TiCoCu2(110) in Pmmm, slab thickness = 4.3 Å by DFT (PBE) -> surface energy per unit area 1.64 J/m2
Ba2LaSbO6(010) in C2/m, slab thickness = 9.1 Å by rev-vdW-DF2 (remark: doubtful: it includes the strain energy of another functional's geometry) -> surface energy per unit area 1.48 J/m2
layered hexagonal AlN(10-10), slab thickness = 5.7 Å by CHGNet 0.3.0 (machine-learned potential) -> surface energy per unit area 1.37 J/m2
CoNiAl2(110) in P4/mmm, slab thickness = 8.0 Å by RPBE (remark: doubtful: it includes the strain energy of another functional's geometry) -> surface energy per unit area 1.59 J/m2
HgZn3S4(11-20) in P3m1, slab thickness = 9.6 Å by PBE+D3(BJ) (remark: doubtful: it includes the strain energy of another functional's geometry) -> surface energy per unit area 0.49 J/m2
PtPdSi2(100) in Pmn21, slab thickness = 7.1 Å by PET-OMAD-S (machine-learned potential) -> surface energy per unit area 1.63 J/m2
CoZnTe2 in P-3m1, (10-10) surface, 3.6 Å film by DFT (PBEsol) -> surface energy per unit area 0.58 J/m2
β-Si3N4(0001) in P63/m, slab thickness = 7.3 Å by DFT (PBE) -> surface energy per unit area 2.68 J/m2 [observed: Si3N4 (phase not stated): mean surface energy = 1.8 J/m² (clean powder)]
PdTeSe(010) in P21/c, slab thickness = 12.8 Å by DFT (PBE) -> surface energy per unit area 0.30 J/m2
Sn2GeSeTe2(11-20) in P3m1, slab thickness = 4.3 Å by SCAN (remark: doubtful: it includes the strain energy of another functional's geometry) -> surface energy per unit area 0.21 J/m2
rock-salt YSb in Fm-3m, (001) surface, 18.6 Å film by WC (remark: doubtful: it includes the strain energy of another functional's geometry) -> surface energy per unit area 0.65 J/m2
BeO(001) in P42/mnm, slab thickness = 4.0 Å by RPBE+D3 (remark: doubtful: it includes the strain energy of another functional's geometry) -> surface energy per unit area 2.51 J/m2
ThCo2Si2(100) in I4/mmm, slab thickness = 4.0 Å by rVV10 (remark: doubtful: it includes the strain energy of another functional's geometry) -> surface energy per unit area 2.03 J/m2
Ga5N2P2As in R3m, (11-20) surface, 7.2 Å film by DFT (r2SCAN) (remark: doubtful: it includes the strain energy of another functional's geometry) -> surface energy per unit area 0.40 J/m2
HfSi(11-20) in P63/mmc, slab thickness = 9.3 Å by PET-OMAD-S (machine-learned potential) -> surface energy per unit area 1.78 J/m2
Fe2PtPd(110) in Pmmm, slab thickness = 6.5 Å by DFT (PBE) (remark: doubtful: it includes the strain energy of another functional's geometry) -> surface energy per unit area 1.67 J/m2
NiCu2(110) in C2/m, slab thickness = 7.4 Å by MACE-MPA-0 (machine-learned potential) -> surface energy per unit area 1.75 J/m2
PtRu2GaAl2(100) in Cmmm, slab thickness = 10.6 Å by DFT (LDA) (remark: doubtful: it includes the strain energy of another functional's geometry) -> surface energy per unit area 2.47 J/m2
PtPdGeSi in P21/m, (010) surface, 3.6 Å film by DFT (PBEsol) -> surface energy per unit area 1.20 J/m2
MnGe(001) in P213, slab thickness = 7.0 Å by PET-OMat-S (machine-learned potential) -> surface energy per unit area 1.25 J/m2
GaAl2Sb3(100) in Imm2, slab thickness = 4.4 Å by PET-OMAD-S (machine-learned potential) -> surface energy per unit area 0.52 J/m2
CdSnTe3 in R3m, (11-20) surface, 8.7 Å film by PET-OMat-S (machine-learned potential) -> surface energy per unit area -0.01 J/m2
rutile VO2(100), slab thickness = 13.7 Å by DFT (r2SCAN) (remark: doubtful: it includes the strain energy of another functional's geometry) -> surface energy per unit area 0.65 J/m2
cristobalite SiO2(001) in P41212, slab thickness = 10.3 Å by DFT (PBE) (remark: doubtful: it includes the strain energy of another functional's geometry) -> surface energy per unit area 1.96 J/m2 [observed: SiO2 (amorphous, fused silica): mean surface energy = 0.3 J/m² (approximate, solid-vapour)]